When S diffusion along the Σ19 (331)[1-10] symmetric tilt grain boundary in fcc Cu is calculated with RPBE (remark: the same calculation in r2SCAN missed its lab check), the segregation energy from its most stable site in bulk Cu (negative if bound) is -0.56 eV.